- HfO2 cluster model Hf(OH)3-OHf(OH)3 in the intermediate state of its Hf–O bond-breaking reaction with HBr in water, 3 further explicit waters, etchant at 1 mol/L, its parts already together, a path on which the metal first binds the new group; at this point: with the bond whole and a new group other than water on the metal: ωB97M-V/SMD//B3LYP-D4 Hf-O WBO (bond to leaving group) 0.44, intrinsic atomic orbital (IAO) charge on the Hf center 1.61 e, IAO charge q(O) of the leaving atom -0.81 e, Hf–Br Wiberg index for the newly created bond 0.57
- first intermediate in the aqueous cleavage of the Hf-O bond of Hf(OH)3-OTi(OH)3 (a cluster model of doped or mixed HfO2) by H3PO4, 3 further explicit waters, etchant at 1 mol/L, a path on which the metal first binds the new group; at this point: with the bond whole and a new group other than water on the metal: ωB97M-V/SMD//B3LYP-D4 Hf-O WBO (bond to leaving group) 0.68, intrinsic atomic orbital (IAO) charge on the Hf center 1.70 e, IAO charge q(O) of the leaving atom -0.74 e
- second transition state in the aqueous cleavage of the Hf-O bond of HfF3-OSi(OH)3 (a cluster model of a silicate of Hf) by HF, 3 further explicit waters, etchant at 1 mol/L, a path on which the metal first binds the new group; at this point: H transfer: ωB97M-V/SMD//B3LYP-D4 Hf-O WBO (bond to leaving group) 0.65, intrinsic atomic orbital (IAO) charge on the Hf center 1.88 e, IAO charge q(O) of the leaving atom -0.99 e
- second intermediate in the aqueous cleavage of the Hf-O bond of Hf(OH)3-OSi(OH)3 (a cluster model of a silicate of Hf) by H3PO4, 3 further explicit waters, etchant at 1 mol/L, a path on which the metal first binds the new group; at this point: with the bond whole and a new group other than water on the metal: ωB97M-V/SMD//B3LYP-D4 Hf-O WBO (bond to leaving group) 0.31, intrinsic atomic orbital (IAO) charge on the Hf center 1.75 e, IAO charge q(O) of the leaving atom -0.87 e
- fourth transition state in the aqueous cleavage of the Hf-O bond of Hf(OH)3-OTi(OH)3 (a cluster model of doped or mixed HfO2) by HF2⁻, 3 further explicit waters, etchant at 1 mol/L, a path on which the metal first binds the new group; at this point: Hf-O breaks: ωB97M-V/SMD//B3LYP-D4 Hf-O WBO (bond to leaving group) 0.05, intrinsic atomic orbital (IAO) charge on the Hf center 1.83 e, IAO charge q(O) of the leaving atom -0.78 e
- second intermediate in the aqueous cleavage of the Hf-O bond of Hf(OH)3-OHf(OH)3 (a cluster model of HfO2) by two HF, 3 further explicit waters, etchant at 1 mol/L, its parts already together, a path on which the metal first binds the new group; at this point: with the bond whole and a new group other than water on the metal: ωB97M-V/SMD//B3LYP-D4 Hf-O WBO (bond to leaving group) 0.46, intrinsic atomic orbital (IAO) charge on the Hf center 1.81 e, IAO charge q(O) of the leaving atom -0.82 e
- the first transition state in the aqueous cleavage of the Hf-O bond of Hf(OH)3-OTi(OH)3 (a cluster model of doped or mixed HfO2) by H3PO4, 3 further explicit waters, etchant at 1 mol/L, a path on which the metal first binds the new group; at this point: Hf-O forms: ωB97M-V/SMD//B3LYP-D4 Hf-O WBO (bond to leaving group) 0.74, intrinsic atomic orbital (IAO) charge on the Hf center 1.81 e, IAO charge q(O) of the leaving atom -0.77 e, Wiberg bond order (WBO) of the forming hafnium–oxygen bond 0.05
- the fourth intermediate in the aqueous cleavage of the Hf-O bond of Hf(OH)2F-OHf(OH)3 (a cluster model of HfO2) by H2O2 (keeping its O-O bond), 3 further explicit waters, etchant at 1 mol/L, a path on which the metal first binds the new group; at this point: with the bond whole and a new group other than water on the metal: ωB97M-V/SMD//B3LYP-D4 Hf-O WBO (bond to leaving group) 0.20, intrinsic atomic orbital (IAO) charge on the Hf center 1.81 e, IAO charge q(O) of the leaving atom -0.68 e
- transition state in the aqueous cleavage of the Hf-O bond of Hf(OH)3-OY(OH)2(H2O) (a cluster model of doped or mixed HfO2) by OH⁻, 3 further explicit waters, etchant at 1 mol/L, hydrolysis; at this point: Hf-O breaks: ωB97M-V/SMD//B3LYP-D4 Hf-O WBO (bond to leaving group) 0.08, intrinsic atomic orbital (IAO) charge on the Hf center 1.71 e, IAO charge q(O) of the leaving atom -0.95 e
- first transition state in the aqueous cleavage of the Hf-O bond of Hf(OH)3-OSi(OH)3 (a cluster model of a silicate of Hf) by HF2⁻, 3 further explicit waters, etchant at 1 mol/L, a path on which the metal first binds the new group; at this point: Hf-F forms: ωB97M-V/SMD//B3LYP-D4 Hf-O WBO (bond to leaving group) 0.70, intrinsic atomic orbital (IAO) charge on the Hf center 1.73 e, IAO charge q(O) of the leaving atom -0.98 e, Wiberg bond order (WBO) of the forming hafnium–fluorine bond 0.10
- the first intermediate in the aqueous cleavage of the Hf-O bond of Hf(OH)3-OAl(OH)2(H2O) (a cluster model of doped or mixed HfO2) by HF2⁻, 3 further explicit waters, etchant at 1 mol/L, a path on which the metal first binds the new group; at this point: with the bond whole and a new group other than water on the metal: ωB97M-V/SMD//B3LYP-D4 Hf-O WBO (bond to leaving group) 0.39, intrinsic atomic orbital (IAO) charge on the Hf center 1.79 e, IAO charge q(O) of the leaving atom -0.86 e, Hf–F Wiberg index for the newly created bond 0.67